Calculated properties

BiCuP2Se6 [R-3] / r2SCAN+rVV10 / 15 component of the elastic stiffness tensor in Voigt notation: -5.6 GPa
CrMoF6 [R-3] / r2SCAN+U / 11 component of the elastic stiffness tensor in Voigt notation: 63.7 GPa / 12 component of the elastic stiffness tensor in Voigt notation: -6.7 GPa / 13 component of the elastic stiffness tensor in Voigt notation: 31.7 GPa / 33 component of the elastic stiffness tensor in Voigt notation: 88.2 GPa / 44 component of the elastic stiffness tensor in Voigt notation: 56.5 GPa / 14 component of the elastic stiffness tensor in Voigt notation: -28.1 GPa
MgNiO3 [Pnma] / r2SCAN+U / 11 component of the elastic stiffness tensor in Voigt notation: 416 GPa / 12 component of the elastic stiffness tensor in Voigt notation: 109 GPa / 13 component of the elastic stiffness tensor in Voigt notation: 146 GPa / 22 component of the elastic stiffness tensor in Voigt notation: 364 GPa / 23 component of the elastic stiffness tensor in Voigt notation: 102 GPa / 33 component of the elastic stiffness tensor in Voigt notation: 346 GPa
LaMg4Ga2 [Cmmm] / DFT (r2SCAN) / 11 component of the elastic stiffness tensor in Voigt notation: 87.4 GPa / 12 component of the elastic stiffness tensor in Voigt notation: 34.0 GPa / 13 component of the elastic stiffness tensor in Voigt notation: 37.4 GPa / 22 component of the elastic stiffness tensor in Voigt notation: 80.0 GPa / 23 component of the elastic stiffness tensor in Voigt notation: 36.4 GPa / 33 component of the elastic stiffness tensor in Voigt notation: 84.2 GPa
calcium tantalum oxynitride [Pmc2_1] / DFT (r2SCAN) / 11 component of the elastic stiffness tensor in Voigt notation: 378 GPa / 12 component of the elastic stiffness tensor in Voigt notation: 97.2 GPa / 13 component of the elastic stiffness tensor in Voigt notation: 92.1 GPa / 22 component of the elastic stiffness tensor in Voigt notation: 303 GPa / 23 component of the elastic stiffness tensor in Voigt notation: 88.3 GPa / 33 component of the elastic stiffness tensor in Voigt notation: 297 GPa
Y2Si9B36C [Cm] / DFT (r2SCAN) / 46 component of the elastic stiffness tensor in Voigt notation: 7.5 GPa
ordered Ba0.75Sr0.25Pd2 [R3m] / DFT (r2SCAN) / 11 component of the elastic stiffness tensor in Voigt notation: 126 GPa / 12 component of the elastic stiffness tensor in Voigt notation: 64.3 GPa / 13 component of the elastic stiffness tensor in Voigt notation: 59.2 GPa / 33 component of the elastic stiffness tensor in Voigt notation: 132 GPa / 44 component of the elastic stiffness tensor in Voigt notation: 25.5 GPa / 14 component of the elastic stiffness tensor in Voigt notation: -7.7 GPa
ordered Ba0.5Sr0.25Ca0.25Se [P2/m] / r2SCAN+rVV10 / 11 component of the elastic stiffness tensor in Voigt notation: 77.5 GPa / 12 component of the elastic stiffness tensor in Voigt notation: 23.9 GPa / 13 component of the elastic stiffness tensor in Voigt notation: 31.6 GPa / 22 component of the elastic stiffness tensor in Voigt notation: 77.3 GPa / 23 component of the elastic stiffness tensor in Voigt notation: 31.8 GPa / 33 component of the elastic stiffness tensor in Voigt notation: 73.1 GPa
CuMg2IrO6 [P2_1/c] / DFT (r2SCAN) / 44 component of the elastic stiffness tensor in Voigt notation: 67.3 GPa / 55 component of the elastic stiffness tensor in Voigt notation: 64.0 GPa / 66 component of the elastic stiffness tensor in Voigt notation: 95.0 GPa / 15 component of the elastic stiffness tensor in Voigt notation: -9.8 GPa / 25 component of the elastic stiffness tensor in Voigt notation: 24.8 GPa / 35 component of the elastic stiffness tensor in Voigt notation: 3.6 GPa
ordered In2Sn0.5Ge0.5S4 [R3m] / r2SCAN+rVV10 / 11 component of the elastic stiffness tensor in Voigt notation: 91.1 GPa / 12 component of the elastic stiffness tensor in Voigt notation: 54.0 GPa / 13 component of the elastic stiffness tensor in Voigt notation: 48.4 GPa / 33 component of the elastic stiffness tensor in Voigt notation: 72.0 GPa / 44 component of the elastic stiffness tensor in Voigt notation: 1.0 GPa / 14 component of the elastic stiffness tensor in Voigt notation: 0.5 GPa
monoclinic Cu2SiS3 [Cc] / DFT (r2SCAN) / 46 component of the elastic stiffness tensor in Voigt notation: -12.7 GPa
half-Heusler LiGaSi / DFT (r2SCAN) / 11 component of the elastic stiffness tensor in Voigt notation: 126 GPa / 12 component of the elastic stiffness tensor in Voigt notation: 36.5 GPa / 44 component of the elastic stiffness tensor in Voigt notation: 64.5 GPa
Ca3PdSn3Bi2 [P-62m] / r2SCAN+rVV10 (remark: elastically unstable) / 11 component of the elastic stiffness tensor in Voigt notation: 47.1 GPa / 12 component of the elastic stiffness tensor in Voigt notation: 80.8 GPa / 13 component of the elastic stiffness tensor in Voigt notation: 25.7 GPa / 33 component of the elastic stiffness tensor in Voigt notation: 99.8 GPa / 44 component of the elastic stiffness tensor in Voigt notation: 12.4 GPa
InAlWO6 [P-31c] / DFT (r2SCAN) / 11 component of the elastic stiffness tensor in Voigt notation: 361 GPa / 12 component of the elastic stiffness tensor in Voigt notation: 151 GPa / 13 component of the elastic stiffness tensor in Voigt notation: 117 GPa / 33 component of the elastic stiffness tensor in Voigt notation: 238 GPa / 44 component of the elastic stiffness tensor in Voigt notation: 78.1 GPa / 15 component of the elastic stiffness tensor in Voigt notation: 6.8 GPa
Ba7Pd4Pt [Cm] / DFT (r2SCAN) / 46 component of the elastic stiffness tensor in Voigt notation: 1.1 GPa
Y4RuPt [C2/c] / DFT (r2SCAN) / 44 component of the elastic stiffness tensor in Voigt notation: 13.1 GPa / 55 component of the elastic stiffness tensor in Voigt notation: 27.8 GPa / 66 component of the elastic stiffness tensor in Voigt notation: 0.4 GPa / 15 component of the elastic stiffness tensor in Voigt notation: 2.7 GPa / 25 component of the elastic stiffness tensor in Voigt notation: 10.4 GPa / 35 component of the elastic stiffness tensor in Voigt notation: -4.3 GPa
Sr2Ir2Cu [Immm] / DFT (r2SCAN) / 11 component of the elastic stiffness tensor in Voigt notation: 149 GPa / 12 component of the elastic stiffness tensor in Voigt notation: 81.1 GPa / 13 component of the elastic stiffness tensor in Voigt notation: 37.2 GPa / 22 component of the elastic stiffness tensor in Voigt notation: 236 GPa / 23 component of the elastic stiffness tensor in Voigt notation: 55.8 GPa / 33 component of the elastic stiffness tensor in Voigt notation: 119 GPa
La2AgZn4Ga3 [P-4m2] / DFT (r2SCAN) / 11 component of the elastic stiffness tensor in Voigt notation: 144 GPa / 12 component of the elastic stiffness tensor in Voigt notation: 30.8 GPa / 13 component of the elastic stiffness tensor in Voigt notation: 63.2 GPa / 33 component of the elastic stiffness tensor in Voigt notation: 116 GPa / 44 component of the elastic stiffness tensor in Voigt notation: 50.7 GPa / 66 component of the elastic stiffness tensor in Voigt notation: 39.8 GPa
MgRu6P4 [P-6m2] / DFT (r2SCAN) / 11 component of the elastic stiffness tensor in Voigt notation: 392 GPa / 12 component of the elastic stiffness tensor in Voigt notation: 168 GPa / 13 component of the elastic stiffness tensor in Voigt notation: 197 GPa / 33 component of the elastic stiffness tensor in Voigt notation: 314 GPa / 44 component of the elastic stiffness tensor in Voigt notation: 110 GPa
Li4Nd3Ge4 [Immm] / DFT (r2SCAN) / 11 component of the elastic stiffness tensor in Voigt notation: 134 GPa / 12 component of the elastic stiffness tensor in Voigt notation: 42.6 GPa / 13 component of the elastic stiffness tensor in Voigt notation: 25.2 GPa / 22 component of the elastic stiffness tensor in Voigt notation: 99.0 GPa / 23 component of the elastic stiffness tensor in Voigt notation: 21.4 GPa / 33 component of the elastic stiffness tensor in Voigt notation: 146 GPa
CaV2O(PO4)2 [Pnma] / r2SCAN+U / 11 component of the elastic stiffness tensor in Voigt notation: 227 GPa / 12 component of the elastic stiffness tensor in Voigt notation: 93.2 GPa / 13 component of the elastic stiffness tensor in Voigt notation: 56.7 GPa / 22 component of the elastic stiffness tensor in Voigt notation: 278 GPa / 23 component of the elastic stiffness tensor in Voigt notation: 32.7 GPa / 33 component of the elastic stiffness tensor in Voigt notation: 116 GPa
Y2RhGeSi [C2/m] / DFT (r2SCAN) / 44 component of the elastic stiffness tensor in Voigt notation: 73.3 GPa / 55 component of the elastic stiffness tensor in Voigt notation: 60.3 GPa / 66 component of the elastic stiffness tensor in Voigt notation: 82.3 GPa / 15 component of the elastic stiffness tensor in Voigt notation: -6.3 GPa / 25 component of the elastic stiffness tensor in Voigt notation: -0.2 GPa / 35 component of the elastic stiffness tensor in Voigt notation: 4.2 GPa
ZrSeS2 [P2_1/m] / r2SCAN+rVV10 / 46 component of the elastic stiffness tensor in Voigt notation: 1.0 GPa
NiCr2V3(PO4)6 [P1] / r2SCAN+U / 24 component of the elastic stiffness tensor in Voigt notation: -8.0 GPa / 25 component of the elastic stiffness tensor in Voigt notation: -4.2 GPa / 26 component of the elastic stiffness tensor in Voigt notation: -11.3 GPa / 34 component of the elastic stiffness tensor in Voigt notation: -8.1 GPa / 35 component of the elastic stiffness tensor in Voigt notation: -11.4 GPa / 36 component of the elastic stiffness tensor in Voigt notation: -6.4 GPa